DFT results

When the reaction MoCl5 → MoCl4* + Cl* at a full inhibitor layer of phenol (bound by phenol → C6H5O* + ½ H2; 5.6 per nm²), less one molecule per cell, on bare TiN(100) surface (1.78 nm² supercell, gas pressure 10 Pa) is calculated with transition-state theory on rev-vdW-DF2//r²SCAN+rVV10 (remark: not checked against measurements; each molecule is taken to wait as the bound ion; from a constrained structure, not a true saddle; its electronic state is in doubt; the adsorbed precursor is ionized, so this holds only at about one per cell; the top may be a constrained point on the way into the layer; with estimated vibrations), the log10(net TOF / s⁻¹) at 250 °C, without competing reactions is -10.9, the log10(net TOF / s⁻¹) at 400 °C, without competing reactions is -7.5 and the log10(net TOF / s⁻¹) at 550 °C, without competing reactions is -6.4.
When the reaction [C6H6N]* + HfCp2Me2 → Me* + [C6H6N]Hf(C5H5)2Me (HfCp2Me2 = bis(cyclopentadienyl)dimethylhafnium) at a full inhibitor layer of aniline (bound by aniline → C6H6N* + ½ H2; 5.4 per nm²) on bare Cu(111) (1.48 nm² cell, gas at 10 Pa) is calculated with transition-state theory on optB88-vdW//r²SCAN+rVV10 (remark: not checked against measurements; a higher saddle may lie on the way; a surface atom is drawn up, over an unknown barrier; an inhibitor lifts off the surface, over an unknown barrier; from a constrained structure, not a true saddle; includes a rearrangement of the surface; the top may be a constrained point on the way into the layer; with estimated vibrations), the log10(net TOF / s⁻¹) at 150 °C, without competing reactions is -13.0, the log10(net TOF / s⁻¹) at 250 °C, without competing reactions is -10.9 and the log10(net TOF / s⁻¹) at 350 °C, without competing reactions is -9.4.
We ran transition-state theory on optB88-vdW//r²SCAN+rVV10 on the reaction O-[C3H9Si]* + WOCl4 → O-WOCl3* + [C3H9Si]Cl at a full inhibitor layer of (dimethylamino)trimethylsilane (bound by SiMe3(NMe2) + H* → SiC3H9* + C2H7N; 2.7 per nm²), less one molecule per cell, on amorphous Al2O3 with 7.2 OH per nm² (1.11 nm² cell, gas at 10 Pa) (remark: not checked against measurements; one patch of a glass that a learned potential made; the slab has a lower form; with estimated vibrations) and found that its log10(net TOF / s⁻¹) at 250 °C, without competing reactions is -0.3, its log10(net TOF / s⁻¹) at 400 °C, without competing reactions is 0.0 and its log10(net TOF / s⁻¹) at 550 °C, without competing reactions is -0.1.
When the reaction N-H* + Ru(EtCp)(NC4H4) → N-Ru(NC4H4)* + EtCpH (Ru(EtCp)(NC4H4) = (ethylcyclopentadienyl)(pyrrolyl)ruthenium) on non-crystalline Si3N4 with 4.3 surface NH2 and 4.3 surface NH per square nanometer (1.16 nm² supercell, gas pressure 10 Pa) is calculated with transition-state theory on optB88-vdW//r²SCAN+rVV10 (remark: r2SCAN+rVV10 missed its lab check on sticking probabilities; a structure isn't fully relaxed; its edge-sharing tetrahedra may be unusually reactive; one patch of a glass that a learned potential made; the product can fall back, so it assumes a further step that takes 1 s; the slab has a lower form), the log10(net TOF / s⁻¹) at 350 °C, without competing reactions is -16.7 and the log10(net TOF / s⁻¹) at 450 °C, without competing reactions is -13.9.
We ran transition-state theory on rev-vdW-DF2//r²SCAN+rVV10 on the reaction O-[C3H9Si]* + TiI4 → O-TiI3* + [C3H9Si]I at a full inhibitor layer of (dimethylamino)trimethylsilane (bound by SiMe3(NMe2) + H* → SiC3H9* + C2H7N; 2.8 per nm²) on amorphous SiO2 surface with an OH density of 4.1 nm⁻² (1.45 nm² supercell, gas pressure 10 Pa) (remark: not checked against measurements; one patch of a glass that a learned potential made; the slab has a lower form; with estimated vibrations) and found that its log10(net TOF / s⁻¹) at 250 °C, without competing reactions is -22.4, its log10(net TOF / s⁻¹) at 400 °C, without competing reactions is -17.9 and its log10(net TOF / s⁻¹) at 550 °C, without competing reactions is -14.9.
We ran transition-state theory on rev-vdW-DF2//r²SCAN+rVV10 on the reaction [C5H14NSi]* + InCp → C5H5* + [C5H14NSi]In* (InCp = (cyclopentadienyl)indium) at a full inhibitor layer of (dimethylamino)trimethylsilane (bound by SiMe3(NMe2) → SiC5H14N* + ½ H2; 2.0 per nm²) on bare Mo(110) slab (1.54 nm² supercell, gas pressure 10 Pa) (remark: not checked against measurements; from a constrained structure, not a true saddle; the final products' energy is unknown; with estimated vibrations) and found that its log10(net TOF / s⁻¹) at 150 °C, without competing reactions is -6.9, its log10(net TOF / s⁻¹) at 250 °C, without competing reactions is -5.7 and its log10(net TOF / s⁻¹) at 350 °C, without competing reactions is -4.8.
We ran transition-state theory on optB88-vdW//r²SCAN+rVV10 on the reaction Hf(MeCp)2Me2 → C14H19Hf* + H* (by C-H scission; Hf(MeCp)2Me2 = dimethylbis(methylcyclopentadienyl)hafnium) at a full inhibitor layer of (dimethylamino)trimethylsilane (bound by SiMe3(NMe2) → SiC5H14N* + ½ H2; 2.0 per nm²), less one molecule per cell, on bare W(110) slab (1.48 nm² supercell, gas pressure 10 Pa) (remark: not checked against measurements; other bonds change too; with estimated vibrations) and found that its log10(net TOF / s⁻¹) at 150 °C, without competing reactions is 4.1, its log10(net TOF / s⁻¹) at 250 °C, without competing reactions is 4.1 and its log10(net TOF / s⁻¹) at 350 °C, without competing reactions is 4.0.
We ran transition-state theory on optB88-vdW//r²SCAN+rVV10 on the reaction MoCl4* + H2 → MoHCl3* + HCl on amorphous WO3 with 4.1 OH/nm² (native-oxide model for W) after O-H* + MoCl5 → O-MoCl4* + HCl (1.46 nm² supercell, gas pressure 10 Pa) (remark: not checked against measurements; one patch of a glass that a learned potential made; the precursor's own reaction is doubtful) and found that its log10(net TOF / s⁻¹) at 150 °C, without competing reactions is -9.6, its log10(net TOF / s⁻¹) at 250 °C, without competing reactions is -7.2, its log10(net TOF / s⁻¹) at 350 °C, without competing reactions is -5.5 and its log10(net TOF / s⁻¹) at 450 °C, without competing reactions is -4.3.